Computed values

Task: estimate the PBE result for Hf₂TiNbN₄ (Cmmm, no. 65) ((001) biaxial strain, ε = +1%).
Answer: calculated bandgap energy 0.00 eV

Task: estimate the HSE06@PBE result for CaMg₂Bi₂ (P3̄m1, no. 164).
Answer: calculated bandgap energy 1.13 eV

Task: estimate the BLYP result for Lu₂F₃Cl₃ (P6̄m2, no. 187).
Answer: calculated bandgap energy 4.25 eV

Q: What does LDA give for CuCoPtNi (Pmmm, no. 47)?
A: The calculated bandgap energy is 0.00 eV.